{"formula": "D022 VAl3", "sg": "I4/mmm, #139", "xc": "vdW-DF2", "net moment [μB/atom]": 0.00}
{"formula": "uraninite (UO2)", "xc": "rVV10", "lattice constant a [Å]": 5.484, "expt.": "a = 5.47 Å (cubic)"}